First-principles data

C12H18N4NiO3 (space group #2)
functional: r2SCAN+rVV10
electron effective mass m_e* at 20° to [011]: 1.9 mₑ
effective mass m_n* for electrons 6° away from the a axis: 5.0 mₑ